Computed values

monoclinic niobium(IV) telluride (space group C2/m), r2SCAN-optimized geometry with lattice parameters b < c < a | r2SCAN with spin–orbit coupling + Boltzmann transport with a constant mean free path (remark: the same calculation in r2SCAN missed its lab check; without dispersion, so weakly bound layers or chains may lie too far apart; so anisotropic that a polycrystal's value can lie far from the mean) | Hall carrier concentration n_H at 295 K (from the magnitude of the mean R_H): 1.19 ×10²² cm⁻³ | Hall mobility at 295 K divided by the mean free path in nm: 1.13 cm²/Vs
cubic RuAl (ruthenium monoaluminide) (space group Pm-3m), unsupported (110) film with a thickness of 1.48 nm, made, thickness 7 ML, temperature 300 K, current direction [1-10] | r²SCAN (remark: not checked against measurements; magnetic here, unlike the bulk, perhaps spuriously; functionals differ widely on its moments) | width-normalized ballistic conductance at ΔE_F = -0.2 eV: 19.0 G₀/nm | width-normalized ballistic conductance at ΔE_F = -0.1 eV: 17.7 G₀/nm | width-normalized ballistic conductance at ΔE_F = +0.1 eV: 15.4 G₀/nm | width-normalized ballistic conductance at ΔE_F = +0.2 eV: 14.2 G₀/nm